First-principles data

| Compound | Symmetry | Case | Functional | Result |
|---|---|---|---|---|
| Ba2MgB2S6 | C2/m | - | DFT-PBEsol | formation energy per atom -1.30 eV/atom |
| Tl<sub>2</sub>KBr<sub>3</sub>(010) slab | Immm | slab thickness = 6.5 Å | DFT-r2SCAN | electron affinity (EA) 1.88 eV |
| Ga<sub>2</sub>Se<sub>5</sub> | C2/m | isolated sheet, layer number N = 1 | MGGAC | ionisation energy 6.05 eV |
| Mo<sub>3</sub>TaS<sub>4</sub>Te<sub>4</sub> | Pm | Bi<sub>Te</sub> (site 3 of 4), sublattice concentration 1/8 | rVV10 | substitutional energy 1.00 eV |
| CuAl2Se4 | I-42m | - | DFT-PBEsol | bulk modulus B 43 GPa |
| Al<sub>2</sub>NiIr<sub>2</sub>MnTi<sub>2</sub> | P-4m2 | - | DFT-PBEsol | average DOS within approximately ±0.4 eV of the Fermi level 0.479 states/eV per atom |
| Ti3MoRu2 | P4/mmm | (110) surface, 8.7 Å film | BLYP | average DOS within approximately ±0.2 eV of the Fermi level 0.930 states/eV per atom |
| Al<sub>2</sub>RhTa(110) slab | P4/mmm | slab thickness = 16.5 Å | DFT-HSE06 | E<sub>vac</sub> − E<sub>F</sub> 4.40 eV |
| strontium aluminum niobate | Fm-3m | Zn<sub>Al</sub>, sublattice concentration 1/4 | DFT-HSE06 | calculated widest band gap in the vicinity of the Fermi level 3.770 eV; calculated E<sub>gap</sub> (HOMO-LUMO) 0.000 eV; maximum local spin moment 0.149 μ_B |
| Co<sub>7</sub>Ge<sub>2</sub>Si<sub>2</sub> | P3m1 | - | DFT-r2SCAN | average DOS within approximately ±0.4 eV of the Fermi level 0.843 states/eV per atom; degree of spin polarisation around E<sub>F</sub> -45.67 %; maximum local spin moment 1.593 μ_B |
| rhombohedral CrCl3 | R-3 | sheet, 1 layer | DFT-HSE06 | ionisation energy 8.50 eV |
| Zn<sub>3</sub>Cd<sub>2</sub>Be<sub>2</sub>S<sub>7</sub> | Cm | In<sub>Cd</sub> (site 2 of 2), sublattice concentration 1/6 | DFT-r2SCAN | substitutional energy 1.44 eV |